First-principles data

| Compound | Space group | System | Method | Remark | Surface energy [J/m²] |
|---|---|---|---|---|---|
| HfS2 | I-42d | (110) surface, 5.8 Å film | DFT-r2SCAN | doubtful: it includes the strain energy of another functional's geometry | 0.0 |